Computed values

Formula & Symmetry & Case & Method & Result \\
\hline
TiSi & No. 198 & on the lattice of MnSi & r2SCAN+rVV10 & density of states N(E) averaged over approximately EF ± 0.2 eV 0.676 states/eV per atom \\
Ga₂PdPtTi₂ & No. 187 & - & OFR2 & density of states N(E) averaged over approximately EF ± 0.2 eV 0.604 states/eV per atom \\
famatinite-type Cu₃AsSe₄ & - & - & r2SCAN & density of states N(E) averaged over approximately EF ± 0.2 eV 0.255 states/eV per atom \\
TiZr₃Se & No. 221 & - & N12 & density of states N(E) averaged over approximately EF ± 0.2 eV 1.038 states/eV per atom \\
CuAl2-type Mo₂B & - & +3% biaxial strain in the (100) plane & PBEsol & density of states N(E) averaged over approximately EF ± 0.2 eV 0.679 states/eV per atom; strain-induced change in total energy 34.76 meV per atom; direction-averaged in-plane stress σip (positive for tension) 15.04 GPa \\
MnPt4Cd3 & Pmmm & on the lattice of MnPt4Zn3 & r2SCAN & density of states N(E) averaged over approximately EF ± 0.2 eV 0.198 states/eV per atom; spin polarization P close to the Fermi level -9.89 %; largest atomic spin magnetic moment 4.083 Bohr magnetons \\
RuPt & No. 166 & - & r2SCAN & density of states N(E) averaged over approximately EF ± 0.2 eV 1.363 states/eV per atom; avg. Fermi velocity vF 4.484 10⁵ m/s \\
W6PtRh & P4/mmm & at 3 GPa & vdW-DF3-opt1 & density of states N(E) averaged over approximately EF ± 0.2 eV 0.899 states/eV per atom \\
beta-WB & - & +2.4% biaxial strain in the (001) plane, other dimensions held & PBEsol & density of states N(E) averaged over approximately EF ± 0.2 eV 0.445 states/eV per atom; avg. Fermi velocity vF 6.185 10⁵ m/s; strain-induced change in total energy 28.52 meV per atom; direction-averaged in-plane stress σip (positive for tension) 17.33 GPa \\
GaNiRhLi & No. 216 & - & r2SCAN & density of states N(E) averaged over approximately EF ± 0.2 eV 0.342 states/eV per atom; avg. Fermi velocity vF 6.061 10⁵ m/s; G_Hill 71.52 GPa; Young's modulus (Voigt–Reuss–Hill average) 186.1 GPa; second-order elastic constant C11 223.6 GPa; second-order elastic constant C12 122.0 GPa \\
BiSnIn & No. 8 & - & r2SCAN & density of states N(E) averaged over approximately EF ± 0.2 eV 0.478 states/eV per atom; avg. Fermi velocity vF 8.565 10⁵ m/s \\
AgNb₅ & No. 65 & +1.6% uniaxial strain along [001], other dimensions held & PBEsol & density of states N(E) averaged over approximately EF ± 0.2 eV 0.948 states/eV per atom; strain-induced change in total energy 3.346 meV per atom; uniaxial normal stress (compression negative) 3.936 GPa \\